Calculations on the Pd2Au3In2 (001) surface (C2/m) (13.2 Å thick layer) with r²SCAN (remark: doubtful) yield a near-Fermi-level density of states (DOS, window half-width ≈ 0.2 eV) of 0.307 states/eV per atom.